First-principles data

## monoclinic Ga2CaS2Te2 (space group C2)
LDA results
electron effective mass: 0.39 electron masses

## rhombohedral KCsBrI (space group R3m)
PBEsol results
electron effective mass: 0.35 electron masses

## InAlSe2 (space group C2/c)
r2SCAN results
electron effective mass: 0.26 electron masses

## cubic MnSr2TeO6 (space group Fm-3m)
HSE12 results
remark: not the ground state
electron effective mass: 0.34 electron masses

## trigonal ScLa3S6 (space group P3m1)
vdW-DF3-opt2 results
remark: doubtful
electron effective mass: 0.93 electron masses

## Sc2AlGaN4 (space group C2/m)
PBEsol results
remark: doubtful
electron effective mass: 0.43 electron masses

## tetragonal TlPt2Ti2Sb (space group I-42d)
LDA results
electron effective mass: 0.75 electron masses

## monoclinic CsHSe (space group P21/m)
r2SCAN results
electron effective mass: 0.38 electron masses

## orthorhombic TaYO4 (space group Cmc21)
OFR2 results
remark: doubtful
electron effective mass: 1.71 electron masses

## SrCdO2 (space group R-3m)
r2SCAN results
electron effective mass: 0.29 electron masses

## trigonal Zn2CdSe2Te (space group P3m1)
r2SCAN results
electron effective mass: 0.09 electron masses

## Na3Ir3Se5S (space group Cm)
r2SCAN results
remark: doubtful
electron effective mass: 0.32 electron masses

## triclinic AlGaHgS3Se (space group P1)
MS2 results
electron effective mass: 0.21 electron masses

## tetragonal HfCaN2 (space group P4/nmm)
optB88-vdW results
remark: doubtful
electron effective mass: 0.37 electron masses

## Rb2Li2ZnCdSe4 (space group C222)
SCAN+rVV10 results
electron effective mass: 0.21 electron masses

## monoclinic Al4SiO8 (space group C2/m)
r2SCAN results
electron effective mass: 0.41 electron masses

## Mg2SeTe (space group P4/mmm)
rMS-RPBEl results
electron effective mass: 0.25 electron masses

## monoclinic Sn3S2Se4 (space group Cm)
vdW-DF-C09 results
remark: doubtful
electron effective mass: 0.35 electron masses

## K6AgAuO2 (space group P-6m2)
mTASK results
electron effective mass: 2.82 electron masses

## monoclinic Zn3BeS2Se2 (space group Pm)
MGGAC results
electron effective mass: 0.27 electron masses

## cubic PdTiBa2O6 (space group Fm-3m)
r2SCAN results
remark: doubtful
electron effective mass: 0.36 electron masses

## monoclinic GaAl5InP4Sb3 (space group Cm)
vdW-DF-C09 results
electron effective mass: 0.30 electron masses

## monoclinic PtNiGeO6 (space group Cm)
LDA+U results
electron effective mass: 1.60 electron masses

## monoclinic TiZr2Ca3N6 (space group C2/m)
PBEsol results
remark: doubtful: the gap is so narrow that the bands may be inverted
electron effective mass: 0.24 electron masses